Calculated properties

Crystal	Space group	Method	Remark	Energy of mixing from SiGe and SnSi in the P21 structure [meV/atom]
monoclinic Sn2Si3Ge	P21	GGA-PBEsol	doubtful: the cell and its end members may not have kept one structure	0.954
triclinic Sn5Si6Ge	P1	GGA-PBEsol	doubtful: the cell and its end members may not have kept one structure	7.132